Simulation summary

SrAsH (R3m) was studied in r²SCAN+rVV10, where its hole mass (harmonic mean over directions) equals 0.284 m_e and its median energy of the optical transitions equals 4.525 eV.

rhombohedral Zr2WTi2C5 (R3m) (+2% uniaxial strain parallel to [0001]) was studied in r²SCAN, where its volume equals 11.4 Å³/atom.

hexagonal Co5Al (P-62m) was studied in PET-OMat-S (machine-learned potential), where its volume equals 11.2 Å³/atom.

Within GGA-PBEsol, FeSn4 (P4/mcc) is found to have an elastic constant C44 of 33.62 GPa, a Poisson's ratio (Hill average) of 0.302, a longitudinal speed of sound in a polycrystal of 3.694 km/s, a transverse speed of sound in a polycrystal of 1.967 km/s and an elastic Debye temperature of 233.6 K.